Computed values

When the band of the Ge-B stretch of BH2 bonded to two Ge (mixed with the skeletal bend at Ge bonded to B, Ge and two Si; the lower in wavenumber of 2 such; one mode per cell) at the reacting site after the step BH3(g) → BH2* + H* (at the two atoms of one dimer (bare Ge and bare Ge)) on clean (2 × 1) Si(001) surface (2.4 nm² cell) is calculated with rev-vdW-DF2 (remark: the product may have lower forms), the harmonic vibrational wavenumber ν̃ is 327 1/cm.
When an O atom (bonded to 1 In, 1 Ga and 2 Zn; 3.19 Å from the defect) at an O vacancy holding one H (charge +1; as H on metal; the missing O was bonded to 1 Ga and 2 Zn; nearest metals Ga at 1.7 Å, Zn at 1.9 Å, Zn at 2.9 Å, Ga at 3.4 Å and Zn at 3.4 Å) in amorphous In-Ga-Zn oxide (In:Ga:Zn = 1:1:4) is calculated with HSE06 on r2SCAN geometries (remark: such values missed their lab check; a learned potential made the glass), the C_Q(¹⁷O) is -3.00 MHz.
We ran RPBE//rev-vdW-DF2 on Rh(EtCp)(cod) adsorbed on Rh(211) (cod: 1,5-cyclooctadiene) (remark: the same calculation in rev-vdW-DF2 missed its lab check; some starts fell apart, so it may be short-lived) and found that its adsorption energy E_ads (negative = bound) is 0.31 eV and its formation energy w.r.t. Rh(s) + CH₄(g) + H₂(g) is 17.66 eV.
When a surface Mo atom (bonded to 10 Mo, and to C of the adsorbate; level with the adsorbate-free surface's top heavy atom) beside the adsorbed product of the step Me* → CH2* + H* (earlier: Me is adsorbed alone) on bare Mo(110) surface (coverage 0.89 per nm²) is calculated with r2SCAN on r2SCAN+rVV10 geometries (remark: the product may have lower forms), the ground-state q_Bader(Mo) is 0.23 e and the QTAIM charge of Mo in the presence of the core hole, including the hole's charge is -0.23 e.
When wurtzite GaN with Li on 12.5% of the cation sites and P on 12.5% of the cation sites (stress-free, one quasi-random Ga36Li6P6N48 cell) is calculated with HSE06 (remark: not checked against measurements), the static dielectric constant perpendicular to c at fixed strain is 10.33 and the static dielectric constant along c at fixed strain is 12.69.
When H at the coincidence-site interface formed by Mo(110) and 3C-SiC(111) with Si termination (one solute atom per 0.84 nm², matched at 6:5 surface cells, rotated by 19.5°, SiC strained by 2.3% and 0.2%) is calculated with PBEsol (remark: the same calculation in r2SCAN missed its lab check; an idealized interface, with no sites tried inside the SiC), the Rice-Wang change in cleavage work per impurity atom (negative when embrittling), impurity left on the Mo side of the cleaved interface is -0.60 eV.
When the gas-phase dissociation MoCl5(SMe)⁺ (rearranged) → MoCl4(SMe) + Cl⁺ is calculated with ωB97M-V//ωB97X-D3(BJ) (remark: not checked against measurements), the reaction energy for dissociation at 0 K is 6.34 eV.
When a Ge-on-Hf substitution (GeHf) in HZO (HfZrO₄) (No. 7) (polar orthorhombic phase, Hf and Zr in alternate (001) planes, charge 0) is calculated with r2SCAN, the mean QTAIM charge q(O) of 3 atoms 1.9 Å from the centre of the defect is -1.32 e, the mean QTAIM charge q(O) of 2 atoms 2.0 Å from the centre of the defect is -1.31 e, the QTAIM charge of a single O atom 2.2 Å away from the defect centre is -1.32 e, the QTAIM charge of a single O atom 2.8 Å away from the defect centre is -1.27 e, the QTAIM charge of a single O atom 3.2 Å away from the defect centre is -1.31 e and the QTAIM charge of a single Zr atom 3.3 Å away from the defect centre is 2.68 e.
We ran optB88-vdW//r2SCAN+rVV10 on MoO2Cl2 adsorbed on a full inhibitor layer of acetic acid (bound by AcOH + OH* → C2H3O2* + H2O; 3.4 per nm²) on amorphous WO₃ slab with a surface OH density of 4.1 per nm², modeling the native oxide on tungsten (1.46 nm² cell) (remark: not checked against measurements; one patch of a glass that a learned potential made) and found that its adsorption energy for molecular (undissociated) adsorption, negative if favorable is -0.99 eV.
When the reaction O-[C3H9Si]* + HfCp2Me2 → O-Hf(C5H5)2Me* + [C3H9Si]Me (HfCp2Me2 = bis(cyclopentadienyl)dimethylhafnium) at a full inhibitor layer of (dimethylamino)trimethylsilane (bound by SiMe3(NMe2) + H* → SiC3H9* + C2H7N; 2.5 per nm²) on non-crystalline HfO₂ with 6.7 surface OH groups per square nanometer (1.19 nm² cell, gas at 10 Pa) is calculated with transition-state theory on rev-vdW-DF2//r2SCAN+rVV10 (remark: not checked against measurements; from a constrained structure, not a true saddle; one patch of a glass that a learned potential made; with estimated vibrations), the decadic logarithm of the rate coefficient in s⁻¹ for reaction out of the adsorbed state at 250 °C is -24.9.
When interstitial F diffusion in cubic scandium oxide (path: the lowest for long-range travel, charge -1) is calculated with PBEsol (remark: not checked against measurements), the E_mig is 1.96 eV, the volume of migration, defined as +∂Em/∂p is 1.2 Å3, the biaxial strain sensitivity of the activation energy for migration, (001) plane, tension positive, signed minimum over orientations is -63 meV/%, the maximum ∂Em/∂ε_biax over orientations, (001) plane, tensile strain positive is 70 meV/%, the min. dE_m/dε over orientations (uniaxial stress ∥ [110], tensile ε > 0) is -24 meV/% and the upper limit over orientations of the slope of hopping barrier versus tensile strain, uniaxial loading along [110] is 30 meV/%.
When a pair of substitutional N atoms on adjacent top and bottom Se sites in freestanding monolayer 2H-WSe₂ is calculated with r2SCAN+rVV10 (remark: not checked against measurements), the binding energy of the complex (neutral defects, energy released on pairing) is -0.18 eV.
We ran r2SCAN on an O atom (bonded to 1 In and 2 Ga; 2.46 Å from the defect) at an O vacancy holding two H (charge +2; as one H on metal and a hydroxyl; the missing O was bonded to 1 In and 3 Ga; nearest metals Ga at 1.9 Å, Ga at 2.2 Å, Ga at 2.3 Å, In at 2.5 Å and Ga at 3.6 Å) in amorphous In-Ga oxide (In:Ga = 1:5) (remark: not checked against measurements; a learned potential made the glass; without the cell's charged background, about 0.2 eV higher per unit of positive charge; with the core hole its sign may differ) and found that its initial-state chemical shift of the O 1s binding energy from its mean in the defect-free film is 0.75 eV and its O 1s binding energy shift in the initial-state approximation, relative to the same atom without the defect is 0.51 eV.
We ran scalar-relativistic MP2 on an isolated pair of neutral B atoms (lowest electronic state found, relative to the separate atoms) (remark: not checked against measurements) and found that its interaction energy at a separation of 0.05 Å is 5357.7 eV, its interaction energy at a separation of 0.07 Å is 3455.4 eV, its interaction energy at a separation of 0.1 Å is 2108.3 eV, its interaction energy at a separation of 0.125 Å is 1517.2 eV, its interaction energy at a separation of 0.15 Å is 1140.0 eV and its interaction energy at a separation of 0.2 Å is 692.0 eV.
When coherently strained Co on Cu(110) (1 monolayer) is calculated with r2SCAN+rVV10, the work function Φ is 4.42 eV, the minimum interatomic distance between the first monolayer and substrate Cu is 2.43 Å, the Bader charge q per atom, first atomic layer is 0.12 e, the absolute value of the Hirshfeld-projected spin moment per atom, top layer is 2.01 μB and the d-band center of the top layer relative to the Fermi level is -1.46 eV.
We ran r2SCAN+rVV10 on a surface Ir atom (bonded to 9 Ir, and to Zn of the adsorbate; level with the adsorbate-free surface's top heavy atom; one of 3 alike) beside reacted ZnMe2 (split into CH3Zn (on Ir) and CH3 (on Ir)) on bare Ir(111) (coverage 0.98 per nm²) (remark: other products may be lower) and found that its shortest Ir-Ir bond distance is 2.68 Å, its largest bond length d(Ir–Ir) is 2.76 Å and its surface–adsorbate Ir–Zn bond length is 2.65 Å.
We ran ωB97X-D3(BJ) on gaseous SiHCl2Br⁺ (doublet, cation of: bromodichlorosilane) and found that its Hirshfeld atomic charge of Si is 0.45 e, its Hirshfeld atomic charge of H is 0.01 e, its minimum Hirshfeld charge on a single Cl atom is 0.05 e, its highest Hirshfeld charge on any Cl atom is 0.13 e, its Hirshfeld atomic charge of Br is 0.35 e and its Hirshfeld atomic spin population of silicon is 0.01.
We ran optB88-vdW on rev-vdW-DF2 geometries on an ordered monolayer of the thiol C7H8S (R-SH → RS* + H*, R = benzyl, H* on a surface anion) on bare Cu2O(111) (3.23 molecules per nm², 1 per cell) (remark: this kind of calculation missed its lab check; such changes were mostly too negative; a non-stoichiometric surface may be more stable; includes a rearrangement of the surface) and found that its change in work function after coating, taken as the vacuum-level step with band bending neglected is -1.25 eV.
We ran r2SCAN+rVV10 with HSE06 band edges on a Mg interstitial (Mgᵢ) in wurtzite cadmium sulfide (remark: a further charge may be stable; a lower state may be missing) and found that its highest stable charge state is 2 e and its lowest stable defect charge state is 0.00 e.
We ran RPBE//rev-vdW-DF2 on the reaction CH3N(CH)CH2CN(CH2)CH3* → CH3N(CH)CH2CN(CH)CH3* + H* on Co(0001) (remark: the program warned about an electronic state) and found that its activation barrier relative to the adsorbed reactant is 0.46 eV.
When polar Pca21 ZrO₂ containing 6.25 La atoms per 100 cation sites and 1.56 compensating vacancies per 100 O sites (dopants successively filling adjacent cation sheets normal to [001]) (stress-free, Zr30La2O63 cell, single domain, axis 1 the long one and 3 along the polarization as counted from fluorite) is calculated with r2SCAN+rVV10 (remark: not checked against measurements), the piezoelectric stress coefficient e33 is -1.80 C/m², the piezoelectric stress coefficient e31 is -1.54 C/m², the piezoelectric stress coefficient e32 is -2.28 C/m², the piezoelectric stress coefficient e15 is -0.26 C/m² and the piezoelectric stress coefficient e24 is 0.68 C/m².
When ZrO₂ (polar orthorhombic Pca2₁) doped with Sc on 6.25% of the cation sublattice and charge-balanced by vacancies on 1.56% of O sites (stress-free, one quasi-random Zr30Sc2O63 cell, lowest unconstrained path found for polarization reversal in 32 formula units) is calculated with PBEsol (remark: not checked against measurements; its saddle is one of uniform reversal), the ferroelectric switching energy barrier is 27.7 meV per formula unit.
We ran r2SCAN + Landauer transport on Si substituting for Al at the (211) twin boundary in θ-CuAl2 (1.36 solute atoms per nm²) (remark: this method missed its lab check on pure metals' clean boundaries; may include another fault beside the boundary; may not be converged) and found that its solute-induced increase in specific grain boundary resistance is 0.028 fΩ m², its area-normalized resistance is 0.942 fΩ m², its mean electron reflectivity is 47.3 % and its G/A (Landauer) is 0.5017 ×10¹⁵ S/m².
When an isolated system of one neutral scandium atom and one neutral platinum atom (lowest electronic state found, relative to the separate atoms) is calculated with scalar-relativistic Hartree-Fock (remark: not checked against measurements; lacks spin-orbit coupling, which matters here), the interaction energy at a separation of 1.6 Å is 7.562 eV, the interaction energy at a separation of 1.8 Å is 1.996 eV and the interaction energy at a separation of 2 Å is -0.091 eV.